Simulation summary

Compound & Symmetry & Case & Method & Remark & Result \\
\hline
Hf2Ni4ZnIn & - & (10-10) film, about 7 Å thick & PBEsol & - & calculated bandgap 0.00 eV \\
AgAuTa & - & (110)-cut slab, thickness ~8 Å, Mg replacing the outermost Ag atoms & PBEsol & - & WF 4.38 eV \\
tetragonal Al$_2$Ga$_2$Ca & P4/nmm & - & PBEsol & - & calculated bandgap 0.00 eV \\
cubic Rh$_7$Yb$_4$As$_6$ & Im$\bar{3}$m & neutral Yb vacancy, supercell size: 34 atoms, reference: pure elements & PBEsol & doubtful & energy of formation 3.31 eV \\
cubic Ga$_2$Sc$_6$N & Fm$\bar{3}$m & (111) surface plane, film thickness 10.0 Å & HSEsol & doubtful: it includes the strain energy of another functional's geometry & surface formation energy 1.39 J/m2 \\
tetragonal NiPt$_4$Fe$_4$ & I4/mmm & (100) surface plane, film thickness 16.1 Å & HISS & doubtful: it includes the strain energy of another functional's geometry & surface formation energy 2.05 J/m2 \\
rhombohedral ordered Ba$_{0.5}$Ca$_{0.5}$F & R$\bar{3}$m & (10$\bar{1}$0) surface plane, film thickness 7.5 Å & HSE06 & doubtful: it includes the strain energy of another functional's geometry & surface formation energy 0.47 J/m2 \\
triclinic ZrS$_2$IBr & P$\bar{1}$ & two-dimensional crystal, 1L & HSE06+D3 & - & cleavage energy E$_{cl}$ 0.16 J/m2 \\